Compound	Space group	System	Functional	Result
Na2CO2(C2O4)	C2/m	-	HSE	calculated electronic band gap 5.10 eV
NaCa2N6	I4/mmm	-	r²SCAN	calculated electronic band gap 0.00 eV
RuOI2	Immm, No. 71	-	r2SCAN+rVV10	crystal density 6.30 g/cc; decomposition energy (negative if stable) 52 meV per atom; cohesive energy of the solid 3.60 eV per atom; density of states at the Fermi level 0.11 per eV per atom
Li2HgSc2Te5	R3m	-	HSE	calculated electronic band gap 0.90 eV
MnGa2	P4/mmm, No. 123	-	r²SCAN	formation energy from the elements -0.16 eV per atom
KScSe2	R-3m	-	r2SCAN+rVV10	total magnetic moment per atom 0.00 μB/atom
Co2V3O10	C2/m, No. 12	-	r²SCAN	maximum atomic magnetic moment μ_max 0.48 Bohr magnetons
ZnCo(OH)4	Cm, No. 8	-	r2SCAN+rVV10	calculated direct band gap 1.75 eV
NbMoFeB2	Cmmm, No. 65	-	r²SCAN	incompressibility 272 GPa
SrCaMnSb2	Pna21, No. 33	-	r²SCAN	total magnetic moment per atom 0.00 μB/atom
Cs5CuO3	P4/mmm, No. 123	-	GGA-PBE	formation energy from the elements -0.92 eV per atom
RbNaFe2O4	P21, No. 4	-	r2SCAN, at 0 K, by one route	P_s 1.0 μC/cm2
Al(NO3)(SeO3)·6H2O	R3	-	r2SCAN+rVV10	cell volume per atom 9.1 Å^3/atom
KAgH2	I4/mcm, No. 140	-	r²SCAN	formation energy from the elements -0.12 eV per atom
TiNiSi-type MnCoGe	-	-	GGA-PBE	crystal density 7.96 g/cc; decomposition energy (negative if stable) 21 meV per atom; cohesive energy of the solid 4.39 eV per atom; density of states at the Fermi level 0.47 per eV per atom
Li4Ag2In	C2/m, No. 12	-	r2SCAN+rVV10	formation energy from the elements -0.21 eV per atom
Rb2SiF6	P-3m1	-	HSE	calculated direct band gap 9.67 eV
LiMn2AsO6	R3, No. 146	-	r2SCAN+U	maximum atomic magnetic moment μ_max 4.13 Bohr magnetons; J_s 0.00 T; energy of the lowest non-ferromagnetic order relative to the ferromagnetic state -0.7 meV per magnetic atom
Sr2Be2RuO7	P-421m	-	r²SCAN	total magnetic moment per atom 0.00 μB/atom
pyrargyrite (Ag3SbS3)	-	-	r2SCAN+rVV10	total magnetic moment per atom 0.00 μB/atom
Cs2Ge2O3	R-3m, No. 166	-	r2SCAN+rVV10	total magnetic moment per atom 0.00 μB/atom
NaPd3O4	Pm-3n, No. 223	-	PBEsol+DMFT at 600 K, paramagnetic	DMFT mass enhancement 1.2; γ_DMFT per f.u. 6.1 mJ/(mol K²); maximum root-mean-square z component of the instantaneous local moment in DMFT 1.00 Bohr magnetons; maximum persistent local magnetic moment along one axis in the paramagnetic state (DMFT) 0.1 Bohr magnetons; charge gap of the paramagnetic DMFT solution 0.0 eV
KBeSb	P-6m2, No. 187	-	r²SCAN	cell volume per atom 27.8 Å^3/atom
TiMnPt	Pnma	-	r²SCAN	formation energy from the elements -0.66 eV per atom
Ti5CrSb2	I4/mcm, No. 140	-	r²SCAN	crystal density 6.26 g/cc; decomposition energy (negative if stable) 42 meV per atom; cohesive energy of the solid 4.38 eV per atom; density of states at the Fermi level 0.73 per eV per atom
CuF3	R-3c, No. 167	-	r2SCAN+rVV10	maximum atomic magnetic moment μ_max 1.14 Bohr magnetons; J_s 0.00 T; energy of the lowest non-ferromagnetic order relative to the ferromagnetic state -142.3 meV per magnetic atom
CeZnSn	P-6m2, No. 187	-	r²SCAN	formation energy from the elements -0.65 eV per atom
Ho2Pd2Pb	P4/mbm	-	r²SCAN	formation energy from the elements -0.92 eV per atom
RaBr2	Pnma, No. 62	-	r2SCAN+rVV10	total magnetic moment per atom 0.00 μB/atom
YHfF7	Ama2, No. 40	-	r²SCAN	cell volume per atom 14.2 Å^3/atom
K3Ca2La3S8	R-3m, No. 166	element: Ca	r2SCAN, harmonic	r2SCAN frequency of the lowest optical mode at Γ (negative values denote imaginary frequencies) 73 cm^-1; highest Γ-point phonon frequency without LO-TO splitting (r2SCAN) 272 cm^-1; lowest phonon frequency at cell-doubling wave vectors from r2SCAN (negative values denote imaginary modes) 53 cm^-1; frequency of the most unstable phonon mode from r2SCAN (negative, or 0 if all modes are stable) 0 cm^-1; maximum phonon frequency (r2SCAN) 303 cm^-1; average phonon frequency ⟨ω⟩ calculated with r2SCAN 162 cm^-1
LaCrAs2	P4/nmm, No. 129	-	GGA-PBE	calculated electronic band gap 0.00 eV